Simulation summary

Crystal; Space group; System; Functional; r2SCAN energy change on adsorption of NH3 without dissociation [eV]
Heusler Ni2ZrIn; Fm-3m; (110) surface; r²SCAN; -1.24
monoclinic Y8P3S4(0 1 0) slab; No. 12; -; r²SCAN; -0.91
orthorhombic TbCoSi2(1 3 1) slab; No. 63; -; r²SCAN; -1.05
monoclinic MoSb2Se(0 0 1) slab; No. 14; -; r²SCAN; -0.33
monoclinic Zr4Co2In5(1 0 -1) slab; No. 10; -; r²SCAN; -0.76
monoclinic Li3AgZn(1 1 2) slab; No. 11; -; r²SCAN; -0.73
orthorhombic nickel monosilicide(0 1 1) slab; No. 62; -; r²SCAN; -0.92
orthorhombic LuCoSn(1 0 1) slab; No. 62; -; r²SCAN; -1.20
ZrZn2In; P4/mmm; (111) surface; r²SCAN; -0.92
hexagonal HfNi6Si4(20-21) slab; No. 187; -; r²SCAN; -1.50
monoclinic Y5SiTe4(3 1 -2) slab; No. 12; -; r²SCAN; -1.04